[r2SCAN] (110) lead metastannate surface [Cmcm, #63], 6.2 Å film: ionization potential = 5.57 eV
[SevenNet-0 (machine-learned potential)] YLuSc2O6 [R3]: E_f = -3.53 eV atom⁻¹